Calculated properties

crystal  symmetry  case  method  remark  result
SrScCu10  P6/mmm  at p = 4 GPa  r²SCAN  -  electronic DOS in a window of about ±0.4 eV centered on the Fermi energy 0.455 states/eV per atom
Ti6AlSiC4  P-6m2  biaxially strained by -0.75% in the (0001) plane  vdW-DF-C09  -  electronic DOS in a window of about ±0.4 eV centered on the Fermi energy 0.310 states/eV per atom
Hg (mercury)  P6/mmm  -  GGA-PBE  -  electronic DOS in a window of about ±0.4 eV centered on the Fermi energy 0.181 states/eV per atom
Au2In3Sn  R3m  -  r2SCAN+SOC  -  electronic DOS in a window of about ±0.4 eV centered on the Fermi energy 0.314 states/eV per atom
Ge2V2Te5  P-3m1  43% unlike-species pairs, P-3m1 ordering  vdW-DF-C09  doubtful  electronic DOS in a window of about ±0.4 eV centered on the Fermi energy 0.673 states/eV per atom; spin polarization near the Fermi level 86.59 %
LiCu3Si2  P-3m1  -  GGA-PBE  -  electronic DOS in a window of about ±0.4 eV centered on the Fermi energy 0.359 states/eV per atom
TiIrSi  Pnma  -  GGA-PBEsol  -  electronic DOS in a window of about ±0.4 eV centered on the Fermi energy 0.640 states/eV per atom
wolframite-type iron tungstate  -  alternating spin-up and spin-down (001) planes  GGA-PBE  doubtful  electronic DOS in a window of about ±0.4 eV centered on the Fermi energy 0.528 states/eV per atom